Calculated properties

When interstitial fluorine in amorphous indium gallium zinc oxide (In:Ga:Zn = 2:1:1) (charge -1, as a fluoride ion, with F bonded to In at 2.14 Å, Zn at 2.26 Å, Ga at 2.30 Å) is calculated with DFT (r2SCAN) (remark: a learned potential made the glass), the highest harmonic wavenumber of the defect's atoms, with the host held is 396 cm-1 and the Bader charge of that F is -0.81 e.

When one water molecule incorporated either molecularly or dissociatively (two OH) in amorphous InGaO of composition In:Ga = 1:5 (charge 0, as two hydroxyls, with O bonded to Ga at 1.92 Å, In at 2.15 Å, and O bonded to Ga at 1.95 Å, In at 2.18 Å) is calculated with DFT (r2SCAN) (remark: a learned potential made the glass), the highest harmonic wavenumber of the defect's atoms, with the host held is 3738 cm-1 and the mean Bader charge of that O is -1.27 e.